{"compound": "W5Si3", "space_group": "I4/mcm", "system": "dilute Hf solute", "method": "r²SCAN", "remark": "it replaces W", "enthalpy of solution at saturation [eV]": 0.27, "misfit volume ΔV [Å³ per solute atom]": 4.6}
{"compound": "ordered ZnTe₀.₂₅Se₀.₇₅", "space_group": "#160", "system": "N_Te defect", "method": "r2SCAN+rVV10 with HSE06 band edges", "(0/-) acceptor level above the valence band [eV]": 0.08, "(0/-) acceptor level below the conduction band [eV]": 1.44}
{"compound": "Ga2O3", "system": "Co migration by the interstitial mechanism, β-phase, charge +1, unpaired electrons: 2", "method": "CCSD(T) embedded in RPA+", "remark": "The program warned of embedding_open_shell_cut; this method missed its lab check", "ΔE_m ([0 1 0] direction) [eV]": 0.09}
{"compound": "Sb₂S₃", "space_group": "#12", "system": "Sn_Sb defect, 4i site at (0.13, 0, 0.49)", "method": "r2SCAN+rVV10 with HSE06 band edges", "300 K emission peak width (FWHM) for capture of a CBM electron by the 0 charge state [eV]": 0.40}
{"compound": "HfTi2Pd4Sb4", "space_group": "I-42m", "system": "(001) surface, ending in half a plane of Pd over HfSb2, from the bulk band edges", "method": "r²SCAN", "EA [eV]": 3.8}
{"compound": "CrN (chromium nitride)", "space_group": "#71", "system": "(011) surface, outermost layer half a layer of Cr, subsurface N, from the bulk band edges", "method": "HSE06", "ionization potential [eV]": 4.1}
{"compound": "anatase TiO₂", "space_group": "#141", "system": "(001) surface, outermost layer O, subsurface Ti, from the bulk band edges", "method": "HSE06", "EA [eV]": 4.3, "experiment": "TiO2 (anatase, I41/amd): electron affinity = 4.1 eV (conduction band minimum relative to vacuum)"}
{"compound": "NiGa₂O₄ (nickel gallium oxide)", "space_group": "#91", "system": "(110) surface, outermost layer half a layer of Ga, subsurface NiGaO₄", "method": "r2SCAN+U", "γ_surf [J m-2]": 1.6}
{"compound": "Mg₂InPN₄", "space_group": "#31", "system": "N_In defect", "method": "r2SCAN with HSE06 band edges", "unpaired electron count at charge +2": 0.00, "unpaired electron count at charge 0": 0.00, "unpaired electron count at charge -1": 1}
{"compound": "β-Si₃N₄", "space_group": "#176", "system": "Si_N–P_Si", "method": "HSE06", "remark": "some electrons of P_Si–Si_N(-3) may be the host's own; some electrons of P_Si–Si_N(-4) may be the host's own; P_Si–Si_N(-4) may not be converged; P_Si–Si_N can rearrange into a lower defect; the host may rearrange around P_Si–Si_N(-4)", "(3-/4-) transition level above the valence band [eV]": 5.37, "(3-/4-) transition level below the conduction band [eV]": 0.40}
{"compound": "Cu2MgSiS4", "space_group": "Pmn21", "system": "Mg on Cu's site, in the growth that favours it most", "method": "r2SCAN with HSE06 band edges", "remark": "further charges may be stable", "defect formation energy at mid-gap [eV]": 1.33}
{"compound": "ErCoC₂ (erbium cobalt carbide)", "space_group": "#38", "system": "(011) surface, outermost layer half a layer of Er, subsurface C and, on the other side, outermost layer half a layer of Er, subsurface Co", "method": "r²SCAN", "mean specific surface energy [J m-2]": 2.67, "mean direction-averaged surface stress (tensile positive) [N/m]": -0.8}
{"compound": "SrZr₀.₅Hf₀.₅O₃", "space_group": "#62", "system": "substitutionally disordered alloy", "method": "HSE06", "calculated band gap [eV]": 5.6}
{"compound": "Ba₄RhO₆ (barium rhodium oxide)", "space_group": "#167", "system": "(10-11) surface, outermost layer half a layer of Ba, subsurface 2 O, from the bulk band edges", "method": "HSE06", "remark": "The ionisation energy lies outside the usual range, so it may be wrong", "EA [eV]": 3.3}
{"compound": "SrCa5S6", "space_group": "C2/m", "system": "interstitial S", "method": "r2SCAN with HSE06 band edges", "(+/0) donor level above the valence band [eV]": 0.47, "(+/0) donor level below the conduction band [eV]": 2.96, "(0/2-) transition level above the valence band [eV]": 3.40, "(0/2-) transition level below the conduction band [eV]": 0.02}
{"compound": "intermetallic LaAuGa", "space_group": "#44", "system": "(101) surface, outermost layer La, subsurface La and 2 Ga and, on the other side, outermost layer 2 Au, subsurface 2 Ga", "method": "r²SCAN", "mean specific surface energy [J m-2]": 1.34, "mean direction-averaged surface stress (tensile positive) [N/m]": -0.4}